* Tl5S2Br (I4/mcm): r2SCAN+rVV10 magnetic moment 0.0 μB per atom